{"formula": "the reaction H2* → 2 H* on Al-terminated γ-TiAl(110) precovered with 13.9 N per nm²", "case": "1.37 nm² cell", "xc": "RPBE//rev-vdW-DF2", "remark": "the layer has a lower arrangement that the search missed; the surface itself rearranges; counts from the reactant's rearranged layer; the top may be too high, as its layer is in a higher form than the reactant's; may include a further rebuilding of the surface; a lower path may have been missed", "energy of the transition state relative to the gas-phase reactant [eV]": 0.11}
{"formula": "bond-breaking step CH₃CH(CH₃)OH* → CH₃CH(CH₃)O* + hydrogen adatom on ruthenium (0001) with a preadsorbed CH₂CHCHCH₂ density of 2.0 nm⁻²", "case": "1.02 nm² surface supercell", "xc": "r2SCAN+rVV10//rev-vdW-DF2", "remark": "the same calculation in rev-vdW-DF2 missed its lab check on clean surfaces' barriers; any barrier to entering the layer is left out", "energy of the transition state relative to the gas-phase reactant [eV]": -0.27}